Compound & Space group & Method & Formation energy [eV per atom] \\
\hline
monoclinic AcCl₆CsK₂ & P2₁/c, no. 14 & r2SCAN+rVV10 & -2.51 \\
monoclinic AsO₄Ta & Pc, no. 7 & r2SCAN & -2.27 \\
FrNpF6 & R-3 & r2SCAN & -3.54 \\
orthorhombic AuPd₄Ti & Cmme, no. 67 & r2SCAN & -0.44 \\